First-principles data

Q: What does DFT-PBEsol give for rhombohedral ordered Mg0.5Zn0.5Se in R3m, No. 160?
A: The calculated Eg (direct) is 1.563 eV.

Task: estimate the r2SCAN+D3(BJ)-ATM result for tetragonal Sr3Sc2O5Se in P4/mmm, No. 123.
Answer: atomic volume 16.4 Å^3/atom

Task: estimate the DFT-PBEsol result for CdMg4O5 in I-4m2.
Answer: lowest zone-center optical phonon frequency (negative if imaginary) 76.12 cm^-1

Task: estimate the DFT-PBEsol result for trigonal NbPtS3Se in P3m1, No. 156.
Answer: density of states within about 0.2 eV of the Fermi energy 0.697 states/eV per atom

Task: estimate the SCAN result for Zr2MoRh in P4/mmm.
Answer: atomic volume 17.9 Å^3/atom

Q: What does DFT-PBEsol give for trigonal ordered Sc0.5Ga0.5N in P3m1, No. 156 (-1.5% uniaxial strain along [1-100])?
A: The atomic volume is 12.7 Å^3/atom.

Q: What does DFT-HSE06 give for Hf3Ti3Fe4Ni2 in I4/mmm?
A: The calculated E_gap is 0.00 eV.

Q: What does DFT-PBEsol give for orthorhombic Li3TaSe2Te2 in Cmm2, No. 35?
A: The hole effective mass (harmonic mean over directions) is 1.101 m0, the polycrystalline shear modulus in the Voigt-Reuss-Hill approximation is 4.55 GPa, the Hill-averaged Young's modulus is 11.72 GPa, the ν (Hill average) is 0.287 and the longitudinal sound velocity vl (polycrystalline) is 1.958 km s⁻¹.

Task: estimate the DFT-PBEsol result for monoclinic CdZn5STe3Se2 in Cm, No. 8.
Answer: effective mass of electrons 0.09 m0

Q: What does DFT-r2SCAN give for tetragonal LaYAgCu intermetallic in P4mm, No. 99?
A: The crystallographic density Dx is 6.903 g/cm³, the average nearest-neighbor distance is 3.062 Å, the unit-cell edge length a is 3.604 Å, the lattice constant c is 7.394 Å and the average nearest-neighbor distance at the 13-coordinate Cu site is 3.263 Å.

Task: estimate the DFT-r2SCAN result for Sc6Bi2SbS3 in C2/m (-0.8% uniaxial strain along [010]).
Answer: longest Sb bond length in the first coordination shell 2.915 Å and average transverse strain 0.205 %

Task: estimate the DFT-HSE06 result for MgPb4Se5 in C2/m.
Answer: unit-cell edge length a 14.21 Å, lattice constant b 4.265 Å, lattice constant c 10.52 Å, crystallographic density Dx 7.486 g/cm³, average nearest-neighbor distance 2.904 Å and ∠(a, c) of the conventional cell 119.7 °

Task: estimate the SCAN result for rhombohedral NiSiO3 in R-3, No. 148 (-0.75% uniaxial strain along [0001]).
Answer: largest single-site spin moment (m_max) 1.685 μB

Task: estimate the r2SCAN+rVV10 result for orthorhombic scandium silver hafnium sulfide (ScAgHfS4) in Imma, No. 74.
Answer: hole effective mass (harmonic mean over directions) 0.398 m0

Task: estimate the PET-MAD-S 1.6 (machine-learned potential) result for cubic AgTeF6 in Fm-3m, No. 225 (+0.8% biaxial strain in the (111) plane).
Answer: lowest zone-center optical phonon frequency (negative if imaginary) 35.07 cm^-1

Q: What does MACE-MPA-0 (machine-learned potential) give for tetragonal LaRh2B2O in I4/mmm, No. 139?
A: The incompressibility is 193 GPa.

Experiment gives CsCaBr3 (Pm-3m) a density of 3.72 g/cm³ (Eu2+-doped).
Task: estimate the DFT-r2SCAN result for cubic perovskite CsCaBr3 in Pm-3m (-0.5% uniaxial strain along [001]).
Answer: crystallographic density Dx 3.689 g/cm³, average nearest-neighbor distance 3.086 Å, smallest first-neighbour distance of calcium 2.842 Å, longest Ca bond length in the first coordination shell 2.858 Å and average transverse strain 0.077 %

When unstrained InN (P63mc) is measured, the band gap is 0.7 eV (approximate).
Q: What does DFT-HSE06 give for w-InN (-2.4% uniaxial strain along [11-20], other dimensions held)?
A: The calculated Eg (direct) is 0.747 eV, the strain energy is 6.515 meV atom⁻¹ and the σ (uniaxial, tension positive) is -5.891 GPa.

Q: What does DFT-r2SCAN give for monoclinic NbAg3Au intermetallic in Cm, No. 8?
A: The crystallographic density Dx is 11.78 g/cm³, the average nearest-neighbor distance is 2.819 Å, the unit-cell edge length a is 8.935 Å, the lattice constant b is 4.194 Å, the lattice constant c is 6.367 Å and the ∠(a, c) of the conventional cell is 133.5 °.

Q: What does DFT-PBEsol give for monoclinic manganese cadmium chloride (MnCdCl2) in C2/m, No. 12?
A: The crystallographic density Dx is 4.040 g/cm³, the average nearest-neighbor distance is 2.726 Å, the unit-cell edge length a is 5.989 Å, the lattice constant b is 3.515 Å, the lattice constant c is 9.529 Å and the ∠(a, c) of the conventional cell is 102.5 °.

Q: What does DFT-PBEsol give for monoclinic zirconium vanadium chromium germanide (Zr4V3CrGe4) in C2/m, No. 12 (at 10 GPa)?
A: The atomic volume is 15.4 Å^3/atom.

Task: estimate the DFT-PBEsol result for CdN2 in P6/mmm (remark: doubtful).
Answer: calculated E_gap 0.00 eV

Q: What does DFT-PBEsol give for CrCuTe4 in P2/m (-1.5% biaxial strain in the (100) plane) (remark: without LO-TO splitting)?
A: The highest Γ-point phonon frequency is 255 cm^-1.

Task: estimate the BLYP+D3(BJ)-ATM result for CdAs2 in I4122.
Answer: atomic volume 25.1 Å^3/atom